{"compound": "an extra Ni atom in hydrogenated amorphous carbon (a-C:H) with 36% H", "system": "charge -1, mean over cells' lowest sites", "method": "DFT (r2SCAN)", "remark": "the glass is a bond-switching model", "Bader charge of Ni [e]": 0.37, "N↑ − N↓ [μ_B]": 1}